{"compound": "tetragonal Cu1 Ga1 Te4 Zn2", "space_group": "I-4", "method": "r2SCAN+rVV10", "average volume per atom [A^3/atom]": 28}